Computed values

Within HSE06, a dangling bond on a Si atom bonded to three N, with Cl added, near the interface of Si$_3$N$_4$ on the polar orientations of Al$_{0.25}$Ga$_{0.75}$N (1.0 Å into the amorphous Si3N4 from interface 2, the N face, (000-1), of Al0.25Ga0.75N against Si3N4) (remark: one site in one model) is found to have a total spin magnetic moment (q = 0) of 0.00 Bohr magnetons, a Cl–Si bond length, the shortest bond of the Cl atom, in charge state 0 of 2.056 Å and an IAO atomic charge of Cl for the defect in charge state 0 of -0.23 e.
Within HSE06, H interstitial adjacent to the In-terminated InAs(001)/HfO$_2$ interface (1.8 Å into the InAs from interface 1, the upper cation-terminated (001) face of InAs against HfO2, bonded to 1 O at charge +1, bonded to 1 In at charge -1) (remark: one site in one model; its depth differs with its charge) is found to have a total spin magnetic moment (q = +1) of 0.00 Bohr magnetons, a H–O bond length, the shortest bond of the H atom, in charge state +1 of 0.988 Å and an IAO atomic charge of H for the defect in charge state +1 of 0.36 e.
Within HSE06, vacant O site near the boundary between non-crystalline ZrO$_2$ and non-crystalline SiO$_2$ (0.6 Å into the amorphous ZrO2 from interface 2, at a site bonded to 1 Si + 2 Zr) (remark: one site in one model) is found to have a total spin magnetic moment (q = 0) of 0.00 Bohr magnetons and a min. Si-Zr distance across vacancy (charge state 0) of 3.13 Å.
V_Ga near the interface of SiO$_2$ on the polar faces of GaN (3.9 Å into the GaN from interface 2, the N face, (000-1), of GaN against SiO2, at a site bonded to 4 N) was studied in HSE06 (remark: one site in one model), where its total spin magnetic moment (q = -2) equals 1 Bohr magnetons, its shortest distance between N atoms on opposite sides of the vacancy, charge state -2 equals 3.44 Å and its Hirshfeld spin population of the most spin-polarized atom, N, charge state -2 equals 0.76 Bohr magnetons.
Within HSE06, an H-decorated O vacancy near the Al$_2$O$_3$ interface on the As-terminated In$_{0.5}$Ga$_{0.5}$As(001) surface (2.8 Å into the amorphous Al2O3 from interface 1, the upper As-terminated (001) face of In0.5Ga0.5As against Al2O3) (remark: one site in one model) is found to have a total spin magnetic moment (q = 0) of 1 Bohr magnetons, a H–Al bond length, the shortest bond of the H atom, in charge state 0 of 1.712 Å, an IAO atomic charge of H for the defect in charge state 0 of -0.24 e and a Hirshfeld spin population of the most spin-polarized atom, Al, charge state 0 of 0.30 Bohr magnetons.
Within HSE06, silver interstitial near the heterointerface of an amorphous Al$_2$O$_3$ film on amorphous InGa$_3$Zn$_2$O$_8$ (1.5 Å into the amorphous InGa3Zn2O8 from interface 2, bonded to 4 O at charge +3, bonded to 3 O + 1 Zn at charge +1) (remark: one site in one model; the defect moves or rebonds away from this site) is found to have a total spin magnetic moment (q = +3) of 0.00 Bohr magnetons, an Ag–O bond length, the shortest bond of the Ag atom, in charge state +3 of 1.954 Å and an IAO atomic charge of Ag for the defect in charge state +3 of 1.37 e.
Within RPBE-D3(0) on r²SCAN+rVV10 geometries, one P atom on free-standing monolayer h-BN with a single B vacancy whose 3 rim atoms are replaced by O (where it lands) is found to have a total magnetic moment μ$_{tot}$ (spin contribution) of 3 Bohr magnetons.
Within HSE06, near-interfacial oxygen vacancy in the GeO$_2$/Ge(111) system (4.7 Å into the amorphous GeO2 from interface 1, at a site bonded to 2 Ge) (remark: one site in one model) is found to have a total spin magnetic moment (q = +1) of 1 Bohr magnetons, a shortest distance between Ge atoms on opposite sides of the vacancy, charge state +1 of 4.29 Å and a Hirshfeld spin population of the most spin-polarized atom, Ge, charge state +1 of 0.61 Bohr magnetons.
Within HSE06, oxygen vacancy near the Al$_2$SiO$_5$/GaN(0001) interface (2.5 Å into the amorphous Al2SiO5 from interface 2, the N face, (000-1), of GaN against Al2SiO5, at a site bonded to 1 Al + 1 Si) (remark: one site in one model) is found to have a total spin magnetic moment (q = +2) of 0.00 Bohr magnetons and a min. Si-Al distance across vacancy (charge state +2) of 3.37 Å.
Within HSE06, an N vacancy with added H near the interface of Si3N4 on Si(001) (2.1 Å into the amorphous Si3N4 from interface 1) (remark: one site in one model; its rebonding leaves an atom further out short of a bond; the defect moves or rebonds away from this site; its depth differs with its charge) is found to have a total spin magnetic moment (q = -2) of 0.00 Bohr magnetons, a H–Si bond length, the shortest bond of the H atom, in charge state -2 of 1.468 Å and an IAO atomic charge of H for the defect in charge state -2 of -0.12 e.
Within HSE06, Si_Se defect in a free-standing 1T-SnSe$_2$ monolayer (remark: the same atoms are lower as another defect; such sites, shapes and spins missed their lab check) is found to have a total spin moment, charge state 0 of 0.0 Bohr magnetons, a nearest-neighbor Si–Se distance in charge state 0 of 2.30 Å, a Si Bader charge, charge state 0 of 0.61 e, a total spin moment, charge state -1 of 1 Bohr magnetons, a nearest-neighbor Si–Sn distance in charge state -1 of 2.61 Å and a Si Bader charge, charge state -1 of 0.01 e.
a Se vacancy near the interface of amorphous Al2O3 on monolayer WSe2 (1.5 Å into the monolayer WSe2 from interface 2, at a site bonded to 3 W) was studied in HSE06+D3(BJ) (remark: one site in one model), where its total spin magnetic moment (q = 0) equals 0.00 Bohr magnetons and its shortest distance between W atoms on opposite sides of the vacancy, charge state 0 equals 3.07 Å.